Simulation summary

Calculations on a freestanding ZrO2 membrane with (001) faces and 6 cation layers, derived from the polar oIII polymorph (Pca2_1) (polar axis c, 1×2 cell, with 2 × (OH⁻ added on the positive face and H⁺ added on the negative face), doped with 2 Lu for Zr and 1 O vacancy per 53 Å² cell, dopants in the outermost cation layer at the polarization's negative face) with r²SCAN+rVV10 (remark: not checked against measurements) yield a mean CN_eff(Lu) of 5.8, a mean lutetium bond length ⟨d⟩ of 2.195 angstrom, an average Bader effective charge of Lu of 2.13 e, a minimum Lu–Lu separation of 3.35 angstrom, a distance from the O vacancy to the nearest Lu atom of 4.19 angstrom and an avg. bond-vector change (far from dopants) of 0.02 angstrom.